Computed values

Within r2SCAN with HSE06 band edges, La on Ba's site in Ba2HfTiO6 [P4mm] (in the growth that favours it most) (remark: further charges may be stable) is found to have a midgap formation energy of -0.84 eV.

A Nb$_{i}$ center in fergusonite lanthanum niobate [C2/c] (in the growth that favours it most) was studied in r2SCAN with HSE06 band edges, where its midgap formation energy equals -0.16 eV.

Within r2SCAN+rVV10 with HSE06 band edges, a Re$_{B}$ center in h-boron nitride (in the growth that favours it most) is found to have a midgap formation energy of 6.52 eV.

Within r2SCAN with HSE06 band edges, a K$_{Ba}$ center in BaSi$_{2}$O$_{2}$N$_{2}$ [Pbcn] (in the growth that favours it most) (remark: further charges may be stable) is found to have a midgap formation energy of 0.67 eV.

W on Ta's site in ferroelectric LiTaO3 [R3c] (in the growth that favours it most) was studied in r2SCAN with HSE06 band edges, where its midgap formation energy equals -0.94 eV.

Within r2SCAN with HSE06 band edges, a Vac$_{Nb}$ center in Nb$_{2}$MoO$_{8}$ [P1] (site 1a at 0.37 0.13 0.26, in the growth that favours it most) (remark: further charges may be stable) is found to have a midgap formation energy of 5.48 eV.

A Gd$_{Ag}$ center in AgGeSbO$_{5}$ [C2/c] (in the growth that favours it most) was studied in r2SCAN with HSE06 band edges (remark: further charges may be stable), where its midgap formation energy equals 0.01 eV.

A Ti$_{Nb}$ center in Ba$_{2}$GaNbO$_{6}$ [Fm-3m] (in the growth that favours it most) was studied in r2SCAN with HSE06 band edges, where its midgap formation energy equals -0.02 eV.

A Cl$_{O}$ center in Lu$_{2}$Ti$_{4}$O$_{11}$ [C2/c] (site 8f at 0.22 0.15 0.79, in the growth that favours it most) was studied in r2SCAN with HSE06 band edges (remark: further charges may be stable), where its midgap formation energy equals 0.27 eV.

Hf on Ge's site in Hf3GeO8 [P-43m] (in the growth that favours it most) was studied in r2SCAN with HSE06 band edges (remark: further charges may be stable), where its midgap formation energy equals 0.77 eV.

Nb on Ti's site in Pb5ZrTi4O15 [Cmm2] (site 4e at 0 0.1 0.45, in the growth that favours it most) was studied in r2SCAN with HSE06 band edges (remark: further charges may be stable), where its midgap formation energy equals -0.22 eV.

Pm on In's site in bixbyite In2O3 [Ia-3] (site 24d at 0.28 0 0.25, in the growth that favours it most) was studied in r2SCAN with HSE06 band edges (remark: further charges may be stable), where its midgap formation energy equals 0.72 eV.